Calculated properties

Crystal	Symmetry	System	Method	Remark	Mean electron mass [m_e]	experimental value
CdHg2Zn2S5	Imm2	+1.5% biaxial strain in the (010) plane, other dimensions held	r²SCAN	-	0.12	-
Mn2ZrTiO6	R3, No. 146	-	PBE+U	-	2.62	-
ScY2AlO6	R3, No. 146	-	LDA	doubtful	1.68	-
MgScGaO4	R3m, No. 160	+1.5% uniaxial deformation along [0001]	TPSS	-	0.40	-
HfZrO4	Pc	-1.5% biaxial strain in the (001) plane, other dimensions held	GLLB-SC	-	2.28	-
Ba2ZrTiO6	P4/mmm, No. 123	[100]–[001] shear strain: +3.6%	PBEsol	-	0.67	-
InGaAl2Sb4	Cm	-	r²SCAN	-	0.07	-
SiO2 (silica)	P6222, No. 180	(0001) biaxial strain, ε = +1.2%	PBEsol	-	0.52	SiO2 (amorphous): electron mass = 0.5 m_e (film, tunnelling effective mass, thermally grown thin oxide, Fowler-Nordheim tunnelling)
ScSbTe3	-	nanosheet	PBE	-	0.28	-
Cd5SnS5Se	P3m1	at 0.5 GPa	PBE	-	0.23	-
Cd4HgS5	P3m1, No. 156	-0.8% uniaxial deformation along [0001]	PBEsol	-	0.08	-
SrPb2Zr3O9	Amm2, No. 38	-	mBJ	-	0.76	-
In5Al3N8	P3m1	on the lattice of Ga5Al3N8	r2SCAN+rVV10	-	0.22	-
SrCaHfZrO6	F-43m	at 3 GPa	PBEsol	-	0.48	-
thortveitite-type indium germanate	-	P = 5 GPa	PBE	-	0.24	-
CdZnTe2	P3m1, No. 156	-	PBE+D3(BJ)	-	0.08	-
GeTiO4	P63	on the lattice of GeSiO4	PBE	doubtful	5.39	-
WN2	Fd-3m	+4.5% uniaxial strain along [001]	PBEsol	-	0.14	-
CsRbI2	P4/mmm, No. 123	-	PBE	-	0.32	-
Ag3SnP7	P21/m, No. 11	(001) biaxial strain, ε = +2%	r²SCAN	doubtful: the k-points may have missed a band edge, or a crossing of bands	0.36	-
ScAgBr4	P2/m	-	vdW-DF-C09	doubtful	1.42	-
MgCdZn2O4	P3m1, No. 156	-	PBE	-	0.18	-
BiCl3 (bismuth chloride)	-	nanosheet, +1.6% in-plane uniaxial strain perpendicular to the shortest lattice vector	revPBE	-	0.84	-
zinc-blende GaP	F-43m	-	r²SCAN	-	0.30	electron mass = 0.25 m_e (n-type, cyclotron mass, B along [100], pulsed-field cyclotron resonance)